{"compound": "Ga4Al4N7As", "space_group": "Pm", "system": "+1.6% uniaxial strain along [100]", "method": "PBE", "D(E) averaged from about 0.4 eV below to about 0.4 eV above E_F [states/eV per atom]": 0.055, "ΔE vs. the undeformed cell [meV per atom]": 2.214, "uniaxial stress (tension positive) [GPa]": 3.684}
{"compound": "Ti3W3Al2C4", "space_group": "#156", "method": "SCAN", "D(E) averaged from about 0.4 eV below to about 0.4 eV above E_F [states/eV per atom]": 0.445}
{"compound": "WMo2N3", "space_group": "P-3m1", "method": "PBE", "D(E) averaged from about 0.4 eV below to about 0.4 eV above E_F [states/eV per atom]": 0.453}
{"compound": "Fe", "space_group": "#139", "system": "+1.12% [110]/[001] shear strain", "method": "PBE", "D(E) averaged from about 0.4 eV below to about 0.4 eV above E_F [states/eV per atom]": 1.269, "highest spin magnetic moment among all atomic sites [Bohr magnetons]": 1.571, "ΔE vs. the undeformed cell [meV per atom]": 0.744, "shear component of the stress tensor [GPa]": 1.849, "experimental value": "unstrained Fe (fcc, Fm-3m): ordered moment = 0.7 μB (for Fe, metastable fcc phase)"}
{"compound": "Ni3Ag2Cu3In4", "space_group": "#156", "method": "PBEsol", "D(E) averaged from about 0.4 eV below to about 0.4 eV above E_F [states/eV per atom]": 0.447}
{"compound": "TaCr5N6", "space_group": "#187", "method": "vdW-DF-cx", "D(E) averaged from about 0.4 eV below to about 0.4 eV above E_F [states/eV per atom]": 0.633}
{"compound": "PdNi2Si3", "space_group": "#99", "method": "LDA", "D(E) averaged from about 0.4 eV below to about 0.4 eV above E_F [states/eV per atom]": 0.278}
{"compound": "Fe2Co3PtNi6", "space_group": "#6", "method": "WC", "D(E) averaged from about 0.4 eV below to about 0.4 eV above E_F [states/eV per atom]": 1.027, "spin polarization P close to the Fermi level [%]": -55.72, "highest spin magnetic moment among all atomic sites [Bohr magnetons]": 2.764}
{"compound": "Mg3CuO4", "space_group": "Pm-3m", "method": "PBEsol", "D(E) averaged from about 0.4 eV below to about 0.4 eV above E_F [states/eV per atom]": 0.171}
{"compound": "CuZnO2", "space_group": "#51", "method": "LDA", "D(E) averaged from about 0.4 eV below to about 0.4 eV above E_F [states/eV per atom]": 0.342}
{"compound": "TaTi3S8", "space_group": "P-3m1", "method": "PBE+D3(BJ)", "D(E) averaged from about 0.4 eV below to about 0.4 eV above E_F [states/eV per atom]": 0.286}
{"compound": "PbSi5Ge4C2", "space_group": "#8", "system": "+0.5% (001) biaxial strain", "method": "r2SCAN", "D(E) averaged from about 0.4 eV below to about 0.4 eV above E_F [states/eV per atom]": 0.088, "ΔE vs. the undeformed cell [meV per atom]": 0.572, "average in-plane stress (σ_xx + σ_yy)/2 (tensile > 0) [GPa]": 1.041}
{"compound": "Nb2S3Se", "space_group": "#187", "method": "r²SCAN+rVV10", "remark": "doubtful", "D(E) averaged from about 0.4 eV below to about 0.4 eV above E_F [states/eV per atom]": 0.673}
{"compound": "Pt2SSe3", "space_group": "#156", "method": "LDA", "D(E) averaged from about 0.4 eV below to about 0.4 eV above E_F [states/eV per atom]": 0.236}
{"compound": "CdSnTe2", "space_group": "#65", "system": "+4.5% [010]/[001] shear strain", "method": "PBE", "remark": "doubtful", "D(E) averaged from about 0.4 eV below to about 0.4 eV above E_F [states/eV per atom]": 0.217}
{"compound": "Pt3NiCu8", "space_group": "#47", "system": "+1.5% strain applied along the [100] axis", "method": "PBEsol", "D(E) averaged from about 0.4 eV below to about 0.4 eV above E_F [states/eV per atom]": 0.606, "ΔE vs. the undeformed cell [meV per atom]": 0.882, "uniaxial stress (tension positive) [GPa]": 1.621}